DFT results

PrCoGe [P4/nmm, tetragonal]
functional: PBEsol
lattice constant a: 4.041 Å
lattice constant c: 6.716 Å
density: 8.251 g/cm³
mean distance to the nearest neighbour: 2.575 Å
shortest distance between two atoms: 2.392 Å
expt.: a = 4.181, c = 6.842 Å (PbFCl type)

magnesium acetylide [P42/mnm, tetragonal], Ru substitutional on Mg, 6.25% Ru
functional: r2SCAN
lattice constant a: 3.918 Å
lattice constant c: 4.883 Å
mean distance from the doped site to its 2 nearest neighbours: 2.042 Å
change in volume per atom: -1.930 %

La3SnO3 [C2/m, monoclinic]
functional: r2SCAN
lattice constant a: 14.48 Å
lattice constant b: 3.976 Å
lattice constant c: 12.70 Å

Mg3Nb6O11 [P-3m1], Li substituting for Mg (4-fold site), 1 in 9
functional: r2SCAN
lattice constant a: 6.044 Å
lattice constant c: 7.468 Å
mean distance from the doped site to its 4 nearest neighbours: 2.040 Å
change in volume per atom: -0.162 %

Ti2ZrMoSe8 [C2/m, monoclinic]
functional: r2SCAN+rVV10
lattice constant a: 12.31 Å
lattice constant b: 7.161 Å
lattice constant c: 6.200 Å
density: 5.557 g/cm³
mean distance to the nearest neighbour: 2.568 Å
β of the conventional cell: 90.23 °

gallium nitride, Mo substitutional on Ga, 1 in 18
functional: r2SCAN
lattice constant a: 3.206 Å
lattice constant c: 5.203 Å
mean distance from the doped site to its 4 nearest neighbours: 2.022 Å
change in volume per atom: 1.806 %

La2Pt3Al4Sn [P-4m2, tetragonal], Ga substitutional on Sn, 1 in 4
functional: r2SCAN
lattice constant a: 4.375 Å
lattice constant c: 10.57 Å
mean distance from the doped site to its 4 nearest neighbours: 2.558 Å
change in volume per atom: -0.834 %

Ti2Ni9Sb [P4/mmm, tetragonal], Si substitutional on Sb, 1 in 4
functional: r2SCAN
lattice constant a: 3.597 Å
lattice constant c: 10.77 Å
mean distance from the doped site to its 12 nearest neighbours: 2.498 Å
change in volume per atom: -1.537 %

Y2Ir3GaSi4 [C222, orthorhombic], Sn substitutional on Si (site 3 of 3), 1 in 12
functional: r2SCAN
lattice constant a: 5.883 Å
lattice constant b: 5.848 Å
lattice constant c: 10.05 Å
mean distance from the doped site to its 5 nearest neighbours: 2.704 Å
change in volume per atom: 2.719 %

SnGe2Si3N8 [R-3m], P substituting for N (next to 1 Ge and 3 Si), 1 in 16
functional: r2SCAN
lattice constant a: 5.779 Å
lattice constant c: 14.62 Å
mean distance from the doped site to its 4 nearest neighbours: 2.197 Å
change in volume per atom: 4.989 %

MgZn2WO6 [R3, rhombohedral]
functional: r2SCAN
lattice constant a: 5.165 Å
lattice constant c: 13.82 Å

Sc4Pt2Ag [R-3m]
functional: PBEsol
lattice constant a: 4.623 Å
lattice constant c: 22.18 Å
density: 8.226 g/cm³
mean distance to the nearest neighbour: 2.755 Å
shortest distance between two atoms: 2.717 Å